First-principles data

- CSi3 in P-4m2: LDA electronic DOS in a window of about ±0.2 eV centered on the Fermi energy 0.141 states/eV per atom
- TlLa<sub>3</sub> in Pm-3m, No. 221, +2.4% isotropic strain within the (001) plane: PBEsol electronic DOS in a window of about ±0.2 eV centered on the Fermi energy 1.317 states/eV per atom, average Fermi velocity 2.805 10⁵ m/s, strain energy per atom 5.037 meV atom⁻¹, mean in-plane stress σ<sub>∥</sub> (positive = tensile) 1.246 GPa
- Pd<sub>5</sub>B in I4/mmm, No. 139: PBE electronic DOS in a window of about ±0.2 eV centered on the Fermi energy 0.718 states/eV per atom
- rock-salt AlAs in Fm-3m, No. 225: PBEsol electronic DOS in a window of about ±0.2 eV centered on the Fermi energy 0.394 states/eV per atom, average Fermi velocity 7.507 10⁵ m/s
- RhCo in P-3m1: PW91 electronic DOS in a window of about ±0.2 eV centered on the Fermi energy 1.417 states/eV per atom, spin polarization near the Fermi level -20.95 %, maximum local spin moment 1.703 Bohr magnetons
- GaVC2 in P3m1, +4.5% uniaxial strain along [0001], other dimensions held: RPBE (remark: doubtful) electronic DOS in a window of about ±0.2 eV centered on the Fermi energy 0.264 states/eV per atom
- Pt<sub>4</sub>GeSi<sub>3</sub> in Pm, No. 6, +1% uniaxial strain parallel to [010]: PBE electronic DOS in a window of about ±0.2 eV centered on the Fermi energy 0.245 states/eV per atom, strain energy per atom 0.625 meV atom⁻¹, σ (uniaxial, tension positive) 1.226 GPa
- Pd<sub>2</sub>Co<sub>2</sub>Fe in I4/mmm, No. 139: PBEsol electronic DOS in a window of about ±0.2 eV centered on the Fermi energy 0.879 states/eV per atom, spin polarization near the Fermi level -67.26 %, maximum local spin moment 2.723 Bohr magnetons